P substituting for Si at the coincidence interface of tetragonal MoSi2(110) with O-terminated α-quartz SiO2(0001), one solute atom per 1.59 nm², matched at 9:7 surface cells, rotated by 19°, SiO2 strained by 4.4% and 4%
functional: DFT-PBEsol
remark: not checked against measurements; an idealized interface, with no sites tried inside the SiO2; the partner has distorted
segregation energy from a substitutional site in bulk MoSi2 (negative if bound) (most stable site): -0.54 eV